DFT results

Compound  System  Theory  Remark  Jump length across the barrier [Å]  Largest net atomic displacement in the glass network on barrier crossing [Å]  Migration energy Em for that individual jump from its shallower side, computed with coarser settings [eV]  Activation energy for that single hop out of the deeper well (coarser computational settings) [eV]
amorphous SiO2 of low density  one H2O molecule, at one cell's bottleneck, centred 3.04 Å from the nearest atom of the undisturbed glass, closest contact H to O 2.51 Å  r²SCAN+rVV10  the glass is a bond-switching model; one of the path's saddles is unconfirmed, so the barrier may be too low; a lower path may be missing  3.6  0.3  0.05  0.28
organosilicate glass (SiCOH) with two methyl groups to three Si (modelled as Si27C18O45H54)  one H2 molecule, at one cell's bottleneck, centred 2.01 Å from the nearest atom of the undisturbed glass, closest contact H to H 2.38 Å  r²SCAN+rVV10  the glass is a bond-switching model; the top is approximate, as no saddle converged  3.3  0.7  0.01  0.06